DFT results

formula, space group, method, energy of formation [eV/atom]
Ir2O7V, C2/c, r2SCAN+rVV10, -1.4
Al3Mg2Mn, Ama2, r2SCAN, -0.1
Cu2O3, R-3c, r2SCAN, -0.6
Y3SbAs2, P-3m1, r2SCAN, -1.7
Mn12N5Ti12, F-43m, PBEsol, -0.8
Ag2Bi2O3, P-1, r2SCAN+rVV10, -0.9
SrGdMnGeO6, P21, r2SCAN+U, -2.8
Se4V3, P6_3/m, r2SCAN, -1.0